First-principles data

When Zn on N's site in TiAlN2 (I41/amd) (an ordered alloy) is calculated with RPBE on r2SCAN geometries (remark: not checked against measurements), the solution energy of Zn relative to bulk Zn and N2 is 8.48 eV.

We ran PBEsol on r2SCAN geometries on a Ga atom occupying a Cu lattice site (Ga_Cu) in Al2Cu (I4/mcm) (remark: not checked against measurements) and found that its solution energy of Ga relative to bulk Ga and bulk Cu is 0.69 eV.

We ran PBEsol on rescaled r2SCAN geometries on the bound Cl–vacancy pair, with the vacancy on the Ru site, in Al3Ru2 (I4/mmm) (4 Ru and 5 Al neighbouring Cl, after migration of one Al from its own sublattice to that of Ru, energy to create the vacancy included, Cl supplied by HCl liberating H2, Ru removed to a pure Ru reservoir) (remark: not checked against measurements) and found that its E_sol (no ZPE) is 4.14 eV and its ΔE_sol (with r2SCAN ZPE correction) is 4.14 eV.

When one Ar atom in F-doped silicon oxide (SiOF) with 7 at.% F (amorphous Si36F8O68 model) (at the minimum-energy site of one simulation cell, centre 3.13 Å from the closest atom of the guest-free glass, closest contact Ar···O = 3.19 Å) is calculated with PBE0-D3(BJ) on r2SCAN+rVV10 geometries (remark: not checked against measurements; the glass is a bond-switching model), the incorporation energy E_inc (free-gas reference, negative means bound) is -0.21 eV.

When an added Ga atom in a-Si4O5N2 (charge state +1, E_F at midgap, averaged over the lowest-energy site of each cell) is calculated with PBEsol on r2SCAN geometries (remark: not checked against measurements; a learned potential made the glass), the solution energy with respect to elemental bulk Ga is 1.00 eV and the insertion energy relative to an isolated Ga atom is -2.06 eV.

When O trapped at a vacancy of Ni in NiAl (Pm-3m) (O next to 4 Al and 1 Ni, including the vacancy's formation, O taken from O2 gas, removed Ni referred to the pure element) is calculated with RPBE on rescaled r2SCAN geometries (remark: not checked against measurements), the E_sol (no ZPE) is -0.50 eV and the ΔE_sol (with r2SCAN ZPE correction) is -0.49 eV.

When an extra Cu atom in organosilicate glass (SiCOH) with one methyl group to three Si (charge state +2, E_F at midgap, averaged over the lowest-energy site of each cell) is calculated with HSE06 on r2SCAN geometries (remark: not checked against measurements; the glass is a bond-switching model), the insertion energy relative to an isolated Cu atom is 1.54 eV.

We ran r2SCAN+rVV10 on r2SCAN geometries on an added Rh atom in a-SiO2 (in the 0 charge state, mean over the most stable site of each cell) (remark: not checked against measurements; a learned potential made the glass) and found that its solution energy with respect to elemental bulk Rh is 3.81 eV and its insertion energy relative to an isolated Rh atom is -1.98 eV.

We ran PBE0-D3(BJ) on r2SCAN+rVV10 geometries on one CO2 molecule in amorphous SiO2 (OH/Si = 1/6, modeled as Si36O75H6) (at the minimum-energy site of one simulation cell, centre 2.77 Å from the closest atom of the guest-free glass, closest contact O···H = 2.69 Å) (remark: not checked against measurements; the glass is a bond-switching model) and found that its incorporation energy E_inc (free-gas reference, negative means bound) is -0.36 eV.

When an extra Cu atom in amorphous AlN (charge +1, Fermi level at mid-gap, mean over cells' lowest sites) is calculated with r²SCAN (remark: not checked against measurements; a learned potential made the glass), the solution energy with respect to elemental bulk Cu is 1.09 eV and the insertion energy relative to an isolated Cu atom is -2.80 eV.

We ran r²SCAN on a Li atom occupying a W lattice site (Li_W) in WC (P-6m2) (remark: not checked against measurements) and found that its solution energy of Li relative to bulk Li and bulk W is 4.27 eV.

We ran optB86b-vdW on r2SCAN geometries on a Co atom occupying a Hf lattice site (Co_Hf) in HfN (Fm-3m) (remark: not checked against measurements) and found that its solution energy of Co relative to bulk Co and bulk Hf is 3.56 eV.